Computed values

According to the study of adsorption in HSE06 (starting from r2SCAN's structures), the (11-3) surface of SrPt2Al3 (space group C2/m) has a chlorine adsorption energy calculated with the HSE06 hybrid functional of -1.91 eV, an OH adsorption energy (HSE06) of -1.79 eV and a ΔE_ads(Cl) − ΔE_ads(OH) (HSE06) of -0.122 eV.
According to HSE06, YHg8Cd7O16 (space group C2/m) has a volume per atom of 17 Å3/atom.
At the r2SCANh level, ZnMnSi₂O₆ (space group C2/c, monoclinic) shows a theoretical bandgap of 3.5 eV.
At the an optimally tuned hybrid (PBE-based, with a spin-orbit correction) level, K₂Ga₄O₇ (space group C2/c, monoclinic) shows a theoretical band gap indirectness (E_dir − Eg) from the optimally tuned hybrid of 0.07 eV.
According to r²SCAN, Ti2GaN (space group P63/mmc) has a ρ_calc of 5.78 g/cc, a cohesive energy (E_coh) of 5.57 eV atom⁻¹ and an electronic density of states at the Fermi level N(EF) of 0.407 per eV per atom. As measured, it has a density of 5.73 g/cm³ (hexagonal, calculated from lattice parameters).
At the r²SCAN level, Au₄ZnIn₂Sn₃ (space group P3m1, trigonal) shows a formation energy of -0.1 eV atom⁻¹.
At the G0W0@r2SCAN level, wurtzite cadmium selenide (space group P6₃mc, hexagonal) shows a theoretical electronic energy gap Eg in the G0W0 approximation of 1.78 eV. Measurements on it find a band gap of 1.74 eV (hexagonal).
According to r²SCAN, a (20-25)-oriented surface of Zr₆ON (space group R-3, rhombohedral) has a vacuum work function of 3.2 eV.
At the r²SCAN level, Li₄CuAl₃O₈ (space group R-3m, rhombohedral) shows a volume per atom of 8 Å3/atom.
According to r2SCAN+rVV10, a (310)-oriented surface of CsI₇ (space group Cmcm, orthorhombic) has an E_surf of 0.1 J/m^2.
According to G0W0@r2SCAN, Rb₂BaCl₆ (space group P-1, triclinic) has a theoretical minimum direct gap minus fundamental gap from G0W0, excluding exciton binding of 0.00 eV.
At the r2SCAN+rVV10 level, ZnInON (space group P3m1, trigonal) shows a net spin moment of 0.0 Bohr magnetons per atom.
According to r²SCAN, a (111)-oriented surface of Zr₃Rh₄Ga₈ (space group Fm-3m, cubic) has an E_surf of 1.5 J/m^2.
At the the study of adsorption in HSE06+D4 (starting from r2SCAN+rVV10's structures) level, the (001) surface of Hg2SnSe4 (space group I-4) (remark: at this coverage) shows a H adsorption energy (HSE06+D4) of 0.62 eV.
At the r2SCAN+rVV10 level, ordered Mg₀.₂₅Hg₀.₅Cd₀.₂₅Te (space group I-4, tetragonal) shows a volume per atom of 34 Å3/atom.
At the r²SCAN level, a (201)-oriented surface of Nd₂MgNi₂ (space group P4/mbm, tetragonal) (nonmagnetic calculation) shows a vacuum work function of 3.0 eV.
At the r²SCAN level, a (001)-oriented surface of CaHgCd₂ (space group Cmcm, orthorhombic) shows an E_surf of 0.7 J/m^2.
At the r²SCAN level, a (101)-oriented surface of CaHf₂N₃ (space group Pnma, orthorhombic) shows an E_surf of 1.2 J/m^2.
According to r²SCAN, La₂Pd₂O₇ (space group Fd-3m, cubic) has a ρ_calc of 6.90 g/cc, an energy relative to the most stable decomposition products of -36 meV atom⁻¹ and a cohesive energy (E_coh) of 5.28 eV atom⁻¹.
At the r²SCAN level, a (013)-oriented surface of V₅AlC₂ (space group Immm, orthorhombic) shows an E_surf of 2.6 J/m^2.
At the HSE06 level, AsSe₂ (space group C2/m, monoclinic) shows a theoretical bandgap of 1.0 eV.
At the r2SCAN+U level, ErCrF6 (space group Fm-3m) shows a shear modulus μ of 44 GPa and a Young modulus of 115 GPa.
At the r2SCANh level, NaAg7Ga8O16 (space group C2/m) shows a theoretical bandgap of 2.0 eV.
At the r²SCAN level, BaPd₂As₂ (space group I4/mmm, tetragonal) shows a net spin moment of 0.0 Bohr magnetons per atom.
According to r²SCAN, a (110)-oriented surface of BeZnSi₂P₄ (space group I-4, tetragonal) has a semi-local DFT electron affinity (EA) of 4.16 eV and an IE (semilocal DFT) of 5.73 eV.
According to r2SCAN+rVV10, BaSn₃O₄ (space group P2₁/c, monoclinic) has a theoretical smallest valence-to-conduction band separation at the same k-point of 1.68 eV.
At the r2SCAN+rVV10 level, PdZrF₆ (space group R-3, rhombohedral) shows a net spin moment of 0.0 Bohr magnetons per atom.
According to r²SCAN, WMn₁₆Rh₁₅Si₁₆ (space group Cm, monoclinic) has a volume per atom of 14 Å3/atom.
According to HSE06, Rb₃PbF₆ (space group P2₁/c, monoclinic) has a volume per atom of 22 Å3/atom.
At the G0W0@r2SCAN level, calcite-type magnesium carbonate shows a theoretical electronic energy gap Eg in the G0W0 approximation of 9.16 eV.
According to r²SCAN, a (110)-oriented surface of B2 HfCo (remark: on (110), nearest to Co and Hf) has a r2SCAN activation energy for dissociation of adsorbed H₂O of 0.27 eV, a r2SCAN dissociative adsorption energy of H₂O (adjacent fragments) of -3.28 eV and a r2SCAN TS energy for H₂O dissociation relative to the gas-phase molecule and clean surface of -0.679 eV.
According to HSE06+D3, Pb₄SnTeS₄ (space group R3m, rhombohedral) has a theoretical bandgap of 0.5 eV.